Crystal  Space group  System  Theory  Result
BaInVF6  P3m1  spins parallel  EV93  largest atomic spin magnetic moment 1.855 μ_B
ScAlCl₆  -  2D slab, biaxial in-plane strain ε = +1.5%  HSE  ionization energy 9.07 eV